Calculated properties

* diamond-cubic Ge, B_Ge–Sb_Ge complex, at the measured lattice, charge 0, atom: Ge with 3 Ge at 2.44 to 2.46 Å and 1 Sb at 2.65 Å, 2.6 Å from the defect: DFT (r2SCAN) ground-state partial charge on germanium from Bader analysis -0.01 e, defect-induced change in the Bader charge on germanium -0.01 e